Calculated properties

At the r2SCAN+rVV10 level, Gd substituting for Hf at the 180° domain wall on (100) in ferroelectric orthorhombic (Pca2_1) HfO2 (with the tetragonal pattern reversed and the polar layers in register, charge -1, defect at (0, 0, 0) of the non-polar parent's cell, one defect per 51 Å² of wall) shows a shortest bond length of Gd at its most favourable position at the domain wall of 2.17 Å, a Bader partial charge of the gadolinium atom at its most favorable site at the domain wall of 2.20 e, a min. Gd bond length (preferred domain) of 2.17 Å and a Bader charge on Gd in the energetically favored domain of 2.20 e.
At the RPBE on r2SCAN geometries level, an extra Na atom in amorphous W2C (relaxed from the largest voids, mean over sites) (remark: not checked against measurements; a learned potential made the glass; the glass settled further at some sites) shows a solution energy referenced to bulk Na of 2.68 eV.
According to r2SCAN meta-GGA, an O atom (neighbours Ga at 1.85 Å (which has 4 O), Ga at 1.88 Å (5 O), In at 2.27 Å (4 O); 2.61 Å from the defect) at an O vacancy (charge +1; the missing O was bonded to 2 In, 1 Ga and 1 Zn; nearest metals In at 2.0 Å, Zn at 2.2 Å, Ga at 2.3 Å, In at 2.8 Å and Zn at 3.2 Å) in am-InGaZnO4 (remark: a learned potential made the glass; it may ionize in a larger cell; this form is never the stable one in HSE06) has an integrated s spin density within the atom's PAW sphere of 0.009 electrons and a p-orbital spin population in the atom's PAW sphere of 0.030 electrons.
At the HISS level, Se on O's site in α-quartz SiO2 (space group P3221) (net spin 1 μB at charge -1 and 0 μB at charge -2, in a metastable form at charge -1) (remark: one charge is never the lowest (negative U); such values missed their lab check) shows a vertical emission energy for recombination of a conduction band electron with the defect in charge state -1 of 1.74 eV, an E_opt (vertical), electron photoionization to the conduction band from charge -2 of 3.88 eV, an Eem for hole capture at q = -2 (vertical, if radiative) of 5.09 eV and a vertical photoionisation energy for hole release from charge state -1 of 7.24 eV.
According to HSE06 hybrid DFT, charge-compensated Al/Si co-doped polar orthorhombic Hf0.5Zr0.5O2 (Pca2_1) with Al on 6.25% and Si on 3.12% of cation sites and vacancies on 1.56% of O sites (stress-free, one quasi-random Zr15Hf14Al2SiO63 cell, single domain, axis 1 the long one and 3 along the polarization as counted from fluorite) (remark: not checked against measurements; the polar phase is strongly distorted) has a piezoelectric stress coefficient e33 of -1.67 C m⁻², a piezoelectric stress coefficient e31 of -2.17 C m⁻², a piezoelectric stress coefficient e32 of -1.49 C m⁻², a piezoelectric stress coefficient e15 of -0.43 C m⁻² and a piezoelectric stress coefficient e24 of 0.70 C m⁻².
At the r2SCAN meta-GGA level, an O atom (bonded to 2 Ga; to 3 Ga without the defect; 1.43 Å from the defect) at interstitial H (charge -1; as a hydroxyl; nearest metals Ga at 2.5 Å, Ga at 2.6 Å, Ga at 2.6 Å, Ga at 2.7 Å and Ga at 3.0 Å) in amorphous Ga2O3 (remark: such values missed their lab check; a learned potential made the glass; metals trap two of the electrons, and in HSE06 such forms are almost never as stable as charge +1) shows a ¹⁷O quadrupole coupling constant (C_Q) of -5.55 MHz and an electric-field-gradient (EFG) asymmetry η of 0.67.
According to r2SCAN meta-GGA, F at the Σ9 symmetric tilt grain boundary with [1-10] tilt axis and (221) habit plane in fcc Ir (one solute atom per 0.89 nm²) (remark: only its sign was checked against measurements) has a change in Griffith work of interfacial separation per solute atom (Rice-Wang, negative if embrittling), solute at the energetically preferred site on either fracture surface of -3.12 eV and a change in the Griffith work of interfacial separation due to the solute (most stable site on either fracture surface) of -0.56 J m-2.
At the transition-state theory on CCSD(T)//PBE0-D3(BJ) with Lindemann falloff level, the gas-phase reaction Al(CH2CHCH2)Cl2 → Al(CH2CHCH)Cl + HCl (remark: the same calculation in ωB97M-V missed its lab check on main-group rates; the saddle lies below the separated products) shows a log₁₀ of the unimolecular rate constant k_uni (s⁻¹) at 300 °C in 100 Pa of N2 of -7.9.
At the rev-vdW-DF2 level, a MoSe2/CuBiP2Se6 heterostructure (monolayer on polar monolayer) (2×2 on 1×1 cells, the polar layer strained to fit, as the polar layer's dipole switches from away from MoSe2 to toward it) (remark: not checked against measurements) shows a change in total energy per unit area of -1.03 meV/Å², a shift of the electrostatic potential in the vacuum above relative to that in the vacuum below of 0.644 V and a shift in mean atomic-site electrostatic potential of MoSe2 with respect to that of the polar layer of 0.343 V.
According to PBE0-D3(BJ) on r2SCAN+rVV10 geometries, the reaction Si-C + H2O → Si-OH + H-C of one molecule with one Si-C bond in hydrogenated amorphous silicon carbide (a-SiC:H, 42 at.% H, Si40C44H60 cell) (at one 1.91 Å bond picked for a low product, with the attacked Si bonded to 1 H and 3 C, and the leaving C to 1 H and 3 Si at angles of 101°, 103° and 131° to the bond) (remark: the same calculation in r2SCAN+rVV10 missed its lab check on reaction energies; the glass is a bond-switching model) has an energy of reaction from the separated gas molecule and glass, negative when energetically favored of -1.56 eV.
At the DD-r2SCAN level, interstitial Ta in 4H-SiC (space group P63mc) (net spin 1 μB at charge 0 and 0 μB at charge -1) (remark: such barriers missed their lab check, and real ones can be far lower) shows a classical electron capture barrier at charge 0 from the configuration coordinate diagram of 0.02 eV and a Marcus activation energy for electron capture by the defect in charge state 0 of 0.02 eV.
At the PBE0-D3(BJ)//ωB97X-D3(BJ) level, gaseous CF3SH (name: trifluoromethanethiol) (remark: not checked against measurements) shows an electron affinity (adiabatic, anion in loosely held pieces) of 0.90 eV and a vertical detachment energy (VDE) of the anion as a loosely bound fragment complex of 2.78 eV.
According to harmonic transition-state theory on r2SCAN+rVV10//rev-vdW-DF2, the reaction Rh(PF3)* → Rh* + PF3* on Rh(211) (remark: the same calculation in rev-vdW-DF2 missed its lab check on barriers; no saddle, as the path falls straight to the products; the slab's lower magnetic state isn't used) has a log10(k1/s⁻¹), forward step, T = 200 °C of 11.8, a log10(k1/s⁻¹), forward step, T = 300 °C of 11.9, a log10(k1/s⁻¹), forward step, T = 400 °C of 12.0 and a log10 of the site-normalized backward rate constant in s⁻¹ at unit coverages, 300 °C of 11.1.
According to r2SCAN+rVV10, the 10-cation-layer free-standing (100) slab of α-PbO2-structured TiO2 (Pbcn) (indexed on a 4.5 × 5.5 × 4.9 Å cell, bare) (remark: not checked against measurements) has a surface stress f along the 4.88 Å cell axis (f > 0 for tension) of -5.82 N/m, an in-plane surface stress normal to the 4.88 Å lattice vector (positive = tensile) of -1.28 N/m and a magnitude of the surface shear stress along the 4.88 Å cell edge of 0.00 N/m.
According to optB88-vdW//rev-vdW-DF2, adsorbed P atom on Al3Sc(111) with mixed Al–Sc termination (remark: the same calculation in rev-vdW-DF2 missed its lab check) has a formation energy relative to PH3(g) and H2(g) of -1.31 eV.
According to PBE0-D3(BJ)/SMD//B3LYP-D4 with no outer waters, the aqueous conversion of [Mn(HO2)3(H2O)3]⁻ (distorted octahedral, sextet, ligand bound by 2 O and 1 OH, protonated at O ×2 and coordinated O) to [Mn(HO2)2(H2O2)(OH)(H2O)]⁻ (trigonal bipyramidal, sextet, ligand bound by 2 O and 1 OH, protonated at O ×3 and coordinated O) (balanced by liquid water; ligand, in any protonation state: peroxide) (remark: not checked against measurements) has a change in standard Gibbs free energy at 25 °C of -14.3 kJ/mol.
At the ωB97M-V/SMD//B3LYP-D4 level, the aqueous reaction SiF(GeH3)3 + H2O → SiF(OH)(GeH3)2 + GeH4 (undissociated molecules at 1 mol/L in pure water, no explicit solvent) (remark: checked against only a few measurements) shows a Gibbs free energy of reaction at 25 °C of -88.3 kJ/mol and an electronic reaction energy of -70.6 kJ/mol.
According to r2SCAN+rVV10, Pca2₁ ZrO2 with 6.25% Y on cation sites, compensated by vacancies on 1.56% of O sites ((111) film at -1% biaxial strain, one quasi-random Zr30Y2O63 cell, uniform polarization reversal through the tetragonal structure) has a transition-state cell volume normalised by the number of cation sites of 33.95 Å^3 and a calculated band gap (at the transition state) of 4.06 eV.
According to r2SCAN+rVV10, wurtzite GaN alloyed with Sc at 50% of the cation sites ((0001) film at +2% biaxial strain, one quasi-random Ga24Sc24N48 cell) (remark: this method missed its lab check) has a high-frequency dielectric constant perpendicular to the c axis of 6.02 and a high-frequency dielectric constant parallel to the c axis of 6.29.
At the ωB97M-V with measured sublimation enthalpies level, the reaction Mo(PhMe)2(g) + 14 HCOOH(g) → Mo(s) + 28 CO(g) + 22 H2(g) (remark: this method missed its lab check) shows a change in enthalpy on reaction, ΔH, at 298 K of 21.24 eV.
According to PBEsol on rescaled r2SCAN geometries, a freestanding 2.36 nm (001) film of tetragonal niobium arsenide (NbAs) (space group I4_1md, No. 109) (16 atomic layers, unlike faces with the top one Nb-terminated) has a largest atomic moment, m_max of 0.77 μ_B, a minimum atomic magnetic moment m_min (negative when opposite to the largest moment) of -0.02 μ_B and a sum of local magnetic moments per 16-atom cell of 0.78 μ_B.
According to r2SCAN+rVV10//rev-vdW-DF2, CHC/δ-Ni2Si(100), Ni-terminated surface (lattice constants c > a > b) (1.05 nm² cell) (remark: not checked against measurements; the surface itself rearranges; at best metastable in rev-vdW-DF2) has a ΔEf per adsorbate at 11.5 nm^-2 vs. CH4(g) and H2(g), mean of 4.42 eV.
According to HSE06-D3(BJ)//r2SCAN+rVV10, the reaction Zr(Me2amd)2* + 2 F* → ZrF2(Me2amd)2(g) (Me2amd = N,N'-dimethylacetamidinate) at the added Zr atom (originally bonded to 6 F) on β-ZrF4(100) with one added ZrF4 unit (1.54 nm² cell) (remark: not checked against measurements) has a desorption energy of the volatile etch product of 2.81 eV.
At the rev-vdW-DF2 level, the reaction Cu(Cp)* + H* → Cu* + CpH* on Al-terminated θ-CuAl2(001) (remark: this method puts whole depositions too far uphill; the surface itself rearranges) shows a ΔrE for separately adsorbed species of -0.35 eV.
At the PBEsol on HSE06 geometries level, interstitial Fe in monoclinic HfO2 (space group P21/c) (charge +2, spin 2, about Ci symmetry, nucleus: O with 4 Hf at 2.17 to 2.28 Å, 2.57 Å from the atom with the most spin, mean of 2 alike) (remark: the sign means little, as η is near 1) shows an electric quadrupole interaction constant eQV_zz/h of O-17 of 1.40 MHz.
At the ωB97M-V//ωB97X-D3(BJ) level, the product complex for the gas-phase ligand-exchange reaction WCl6 + Zn(C2H5)2 → W(C2H5)Cl5 + Zn(C2H5)Cl (singlet) (remark: not checked against measurements) shows an enthalpy at 298 K with respect to the infinitely separated reactants of -112.1 kJ/mol.
At the DD-PBE0 on HSE06 geometries level, the V_O-Al_Sn complex in rutile stannic oxide (charge +2, spin 1/2, about Cs symmetry, nucleus: Sn with 6 O at 2.04 to 2.08 Å, 4.63 Å from the atom with the most spin) shows a N↑ − N↓ in the atom's Voronoi cell of 0.000 electrons.
At the RPBE//r2SCAN+rVV10 level, the etch step (*NH)2(*O)Si(OH) + HF(g) → (*NH)(*O)SiF(OH) + *NH2 (HF breaking the Si-N back bond) on amorphous Si2N2O with 1.7 × 10¹⁴ NH2/cm², 3.4 × 10¹⁴ OH/cm² and 3.4 × 10¹⁴ NH/cm² (at the Si that starts bonded to O at 1.62, O at 1.66, N at 1.70 and N at 1.73 Å, whose 1.73 Å bond breaks, 1.18 nm² cell) (remark: not checked against measurements; its edge-sharing tetrahedra may be unusually reactive; one patch of a glass that a learned potential made; one site of one small amorphous model; the surface is metastable, as it has a lower form) shows an E_rxn (product minus isolated reactants) of -0.48 eV.
At the r2SCAN meta-GGA level, GaN (space group P6_3mc) doped with 9.2×10²⁰ cm⁻³ of Ge replacing 2.08% of the Ga atoms (periodic array of neutral dopants, at the undoped r2SCAN lattice, no spin-orbit coupling) (remark: not checked against measurements) shows an impurity scattering potential for electrons (rms matrix element times cell volume) at q = 0.61 Å⁻¹ and 1.21 eV from the conduction band edge of 65 eV Å³.
At the harmonic transition-state theory on optB88-vdW//rev-vdW-DF2 level, the SiCl2I* → SiCl2* + I* step on ruthenium/silicon-terminated CsCl-type RuSi(110) (remark: the same calculation in rev-vdW-DF2 missed its lab check on barriers; the saddle has no imaginary mode on a rigid slab) shows a log10(k1/s⁻¹), forward step, T = 200 °C of 10.0, a log10(k1/s⁻¹), forward step, T = 300 °C of 10.5, a log10(k1/s⁻¹), forward step, T = 400 °C of 10.8 and a log10 of the site-normalized backward rate constant in s⁻¹ at unit coverages, 300 °C of 9.1.
At the HISS level, the V_Ga-Sc_Ga complex in alpha-gallium(III) nitride (net spin 1 μB at charge -2 and 0 μB at charge -3) (remark: from an extrapolated curve; such barriers missed their lab check, and real ones can be far lower) shows a ΔEb for hole capture, q = -3 (classical, from potential energy curves along the configuration coordinate) of 1.50 eV.
According to DD-PBE0 on r2SCAN geometries, an extra Li atom in H-free amorphous silicon oxycarbide with 9% C (Fermi level at mid-gap) (remark: not checked against measurements; the glass is a bond-switching model) has a most stable charge state of 1 e.